DFT-PBEsol gives the (112̄0) face of ordered W₀.₅Mo₀.₅N (P3m1, No. 156) (4.4 Å film) a surface energy of 1.63 J/m².

WC predicts that the (001) face of cubic scandium nitride (11.3 Å film) has a surface energy of 1.35 J/m².

DFT-PBE predicts that the (101̄0) face of V₃Ta₂Si (P6₃/mmc, No. 194) (8.6 Å film) has a surface energy of 2.74 J/m².

MACE-MPA-0 (machine-learned potential) predicts that the (100) face of TlCu₂Te₂ (I4/mmm, No. 139) (7.8 Å film) has a surface energy of 0.22 J/m².

PET-OMat-S (machine-learned potential) gives the (110) face of MgCuFeMo (P4mm, No. 99) (3.7 Å film) a surface energy of 1.43 J/m².

DFT-PBEsol predicts that the (112̄0) face of CuPt-type In₀.₅Al₀.₅P (8.1 Å film) (remark: doubtful: it includes the strain energy of another functional's geometry) has a surface energy of 0.77 J/m².

Experimentally, Al (Fm-3m) has a mean surface energy of 0.98 J/m² (crystal-vapor). PET-MAD-S 1.6 (machine-learned potential) predicts that the (110) surface of Al (Fm-3m) (9.9 Å film) has a surface energy of 1.13 J/m².

PET-OMat-S (machine-learned potential) gives the (112̄0) face of SnSi₂CGe₂ (P3m1, No. 156) (3.8 Å film) a surface energy of 0.86 J/m².

MACE-MPA-0 (machine-learned potential) predicts that the (101̄0) face of Ni₂CoSi₆ (P3̄m1, No. 164) (9.9 Å film) has a surface energy of 1.43 J/m².

RPBE predicts that the (001) face of KO₄Br (I4₁/a, No. 88) (9.8 Å film) (remark: doubtful: it includes the strain energy of another functional's geometry) has a surface energy of 0.07 J/m².

DFT-PBEsol gives the (001) face of CuAg (C2/m, No. 12) (12.9 Å film) a surface energy of 1.29 J/m².

PET-OMAD-S (machine-learned potential) gives the (101) face of C16 NiZr₂ (6.1 Å film) a surface energy of 1.82 J/m².